Simulation summary

1. fluorinated monoclinic HfO2(001), with 7.6 bridging F per nm², then modified (added HF: 0.9 per nm²), recoil ejection of HfF3 from the surface, HfF3 with its shared ligands kicked outward normal to the surface, its Hf bonded to 4 surface O atoms and its F atoms making 2 bonds to surface Hf, Hf 1.74 Å under the uppermost atom, 1.06 nm², 0 K: r²SCAN molecular dynamics (remark: not checked against measurements; may be off, as the trajectory didn't conserve energy well) estimated outward kinetic energy of the ejected HfF3(OH) after a recoil of 11.89 eV 0.04 eV